{"formula": "Li-Hf co-doped wurtzite AlN with 2.08% Li and 4.17% Hf on the cation sites", "case": "fully relaxed, single Al45Hf2LiN48 SQS", "xc": "DFT (r2SCAN)", "remark": "the same calculation in r2SCAN+rVV10 missed its lab check", "thickness coupling coefficient kt² [%]": 8.5}
{"formula": "Ca-Hf co-doped wurtzite AlN with 8.33% Ca and 8.33% Hf on the cation sites", "case": "(0001) film, -1% epitaxial strain, one Al40Ca4Hf4N48 SQS supercell", "xc": "DFT (LDA)", "remark": "the same calculation in r2SCAN+rVV10 missed its lab check", "thickness coupling coefficient kt² [%]": 8.4}
{"formula": "wurtzite Ga0.75Sc0.25N with In on 16.7% of the cation sites", "case": "stress-free, one quasi-random Ga28Sc12In8N48 cell", "xc": "DFT (LDA)", "remark": "not checked against measurements", "thickness coupling coefficient kt² [%]": 7.6}
{"formula": "wurtzite GaN with Zn on 4.17% of the cation sites and Ta on 2.08% of the cation sites", "case": "stress-free, one quasi-random Ga45Zn2TaN48 cell", "xc": "hybrid DFT (HSE06)", "remark": "not checked against measurements", "thickness coupling coefficient kt² [%]": 1.7}
{"formula": "wurtzite GaN with La on 33.3% of the cation sites", "case": "(0001) film at +1% biaxial strain, one quasi-random Ga32La16N48 cell", "xc": "DFT (PBEsol)", "remark": "not checked against measurements", "thickness coupling coefficient kt² [%]": 4.6}
{"formula": "Zr-substituted wurtzite GaN (cation-site fraction 18.8%) with compensating cation vacancies (cation-site fraction 6.25%)", "case": "fully relaxed, single Ga36Zr9N48 SQS", "xc": "r2SCAN+rVV10", "remark": "not checked against measurements", "thickness coupling coefficient kt² [%]": 0.9}
{"formula": "Ca-Zr co-doped wurtzite AlN with 8.33% Ca and 8.33% Zr on the cation sites", "case": "(0001) film, +3% epitaxial strain, one Al40Ca4Zr4N48 SQS supercell", "xc": "DFT (LDA)", "remark": "the same calculation in r2SCAN+rVV10 missed its lab check", "thickness coupling coefficient kt² [%]": 25.5}
{"formula": "B4 Al0.75Sc0.25N with 4.17% cation deficiency and 4.17% nitrogen deficiency in the form of charge-compensating vacancies", "case": "fully relaxed, single Al34Sc12N46 SQS", "xc": "DFT (r2SCAN)", "remark": "the same calculation in r2SCAN+rVV10 missed its lab check", "thickness coupling coefficient kt² [%]": 25.1}
{"formula": "wurtzite AlN with Mg on 16.7% of the cation sites and V on 8.33% of the cation sites", "case": "stress-free, one quasi-random Al36Mg8V4N48 cell", "xc": "r2SCAN+rVV10", "remark": "this method missed its lab check", "thickness coupling coefficient kt² [%]": 8.3}
{"formula": "Al0.83Sc0.17N (wurtzite), Gd content 2.08% of cation sites", "case": "fully relaxed, single Al39Sc8GdN48 SQS", "xc": "DFT (r2SCAN)", "remark": "the same calculation in r2SCAN+rVV10 missed its lab check", "thickness coupling coefficient kt² [%]": 11.2}
{"formula": "wurtzite AlN with Zn on 12.5% of the cation sites and Sn on 12.5% of the cation sites", "case": "stress-free, one quasi-random Al36Zn6Sn6N48 cell", "xc": "DFT (PBEsol)", "remark": "the same calculation in r2SCAN+rVV10 missed its lab check", "thickness coupling coefficient kt² [%]": 6.4}
{"formula": "oxygen-doped wurtzite Al0.83Sc0.17N (6.25% of the anion sites) with 2.08% compensating cation vacancies", "case": "fully relaxed, single Al39Sc8N45O3 SQS", "xc": "DFT (r2SCAN)", "remark": "the same calculation in r2SCAN+rVV10 missed its lab check", "thickness coupling coefficient kt² [%]": 14.4}
{"formula": "wurtzite AlN with Ca on 16.7% of the cation sites and Si on 16.7% of the cation sites", "case": "(0001) film at +3% biaxial strain, one quasi-random Al32Ca8Si8N48 cell", "xc": "DFT (LDA)", "remark": "the same calculation in r2SCAN+rVV10 missed its lab check", "thickness coupling coefficient kt² [%]": 14.0}
{"formula": "Al0.75Sc0.25N (wurtzite), Lu content 2.08% of cation sites", "case": "fully relaxed, single Al35Sc12LuN48 SQS", "xc": "DFT (PBEsol)", "remark": "the same calculation in r2SCAN+rVV10 missed its lab check", "thickness coupling coefficient kt² [%]": 18.0}
{"formula": "Mg-Hf co-doped wurtzite Al0.75Sc0.25N with 4.17% Mg and 4.17% Hf on the cation sites", "case": "fully relaxed, single Al32Sc12Hf2Mg2N48 SQS", "xc": "DFT (r2SCAN)", "remark": "the same calculation in r2SCAN+rVV10 missed its lab check", "thickness coupling coefficient kt² [%]": 17.2}
{"formula": "wurtzite-type ZnO", "case": "(0001) film, εxx = εyy = +2%", "xc": "DFT (PBEsol)", "remark": "not checked against measurements", "thickness coupling coefficient kt² [%]": 11.5}